First-principles data

splitting of the Ge-Ge bond by aqueous F⁻ in the Ge(OH)3-GeH3 cluster representing germanium, 3 additional explicit water molecules, 1 M etchant, associative mechanism / LC-ωPBE-D3(BJ)/SMD//B3LYP-D4 (remark: this method missed its lab check) / Gibbs energy of the reactant complex relative to the separated reactants (25 °C) 32.2 kJ/mol / Gibbs energy of the first intermediate relative to the separated reactants (adduct, 25 °C) 45.9 kJ/mol / Gibbs energy of the second transition state relative to the separated reactants (Ge-Ge breaks, 25 °C) 146.9 kJ/mol / Gibbs energy of the second intermediate relative to the separated reactants (with the bond broken and a new group on the center, 25 °C) 138.8 kJ/mol / Gibbs energy of the third transition state relative to the separated reactants (H transfer, 25 °C) 144.7 kJ/mol / Gibbs energy of the product complex relative to the separated reactants (25 °C) 21.9 kJ/mol